Task: estimate the r²SCAN result for MgBeO2 (No. 8).
Answer: mean bond length at the Be site for 4-fold coordination 1.726 angstrom and mean bond length at the Mg site for 4-fold coordination 1.921 angstrom